{"formula": "Nb3O2Cl5", "sg": "Pnnm", "xc": "r2SCAN shifted to the HSE06 gap", "index of refraction along a at a wavelength of 589 nm": 2.73, "refractive index n_b at 589 nm": 2.48, "refractive index for 589 nm light polarised parallel to the c-axis": 2.80}
{"formula": "LiAcOI2", "sg": "P4/nmm", "xc": "r2SCAN shifted to the HSE06 gap + SOC", "refractive index perpendicular to the c axis at 589 nm": 2.11, "refractive index for 589 nm light polarised parallel to the c-axis": 2.08}
{"formula": "Na2NiRhF8", "sg": "Cmmm", "xc": "r2SCAN+U shifted to the HSE06 gap", "index of refraction along a at a wavelength of 589 nm": 1.62, "refractive index n_b at 589 nm": 1.56, "refractive index for 589 nm light polarised parallel to the c-axis": 1.62}
{"formula": "Na2ZnPt2O6", "sg": "C2/m", "xc": "r2SCAN shifted to the HSE06 gap", "RI (λ = 589 nm, ⊥ ab plane)": 2.02, "refractive index n_b at 589 nm": 2.35, "index of refraction along a at a wavelength of 589 nm": 2.36}
{"formula": "HgRuF5", "sg": "C2/c", "xc": "r2SCAN+rVV10 shifted to the HSE06 gap", "index of refraction at 589 nm along a principal axis tilted 6° from b": 1.94, "RI at 589 nm (13° from the c axis)": 2.23, "refractive index at 589 nm in a direction 25° from the a axis": 3.17}
{"formula": "C16H17N3O4", "sg": "P-1", "xc": "r2SCAN+rVV10 shifted to the HSE06 gap", "RI at 589 nm (50° from the c axis)": 1.55, "RI at 589 nm (almost normal to the bc plane)": 1.95, "index of refraction at 589 nm along a principal axis tilted 35° from b": 2.80}
{"formula": "Cs3VOF5", "sg": "I4mm", "xc": "r2SCAN+U shifted to the HSE06 gap", "refractive index perpendicular to the c axis at 589 nm": 1.54, "refractive index for 589 nm light polarised parallel to the c-axis": 1.66}
{"formula": "CsSrCrO4", "sg": "P21/m", "xc": "r2SCAN+U shifted to the HSE06 gap", "refractive index n_b at 589 nm": 1.80, "n (λ = 589 nm, E nearly ⊥ ab)": 1.80, "refractive index at 589 nm in a direction 9° from the a axis": 1.83}